Calculated properties

Compound  Symmetry  System  Theory  D(E) averaged from about 0.4 eV below to about 0.4 eV above EF [states/eV per atom]
trigonal SnC₃Si₂₀  P3m1, No. 156  -  PBE  0.135
tetragonal YScCo₄B₄  P4/mmm, No. 123  neutral point defect Vac_Sc, calculated in a cell of 40 atoms  r²SCAN  0.394